Computed values

Calculations on a C atom (in a molecule with no bond to the surface; bonded to H, 2 C and Zr; one of 5 alike) of intact adsorbed ZrCp(NMe2)3 on α-cristobalite SiO2(101) with 4.9 Q³ silanols/nm² (adsorbed at an areal density of 0.61/nm²) with PBEsol ΔSCF on r2SCAN+rVV10 geometries (remark: not checked against measurements; at best metastable, as a reacted form is lower) yield a ΔEB(C 1s) relative to C(H, 2 C, Zr) in gaseous ZrCp(NMe2)3 of 0.39 eV.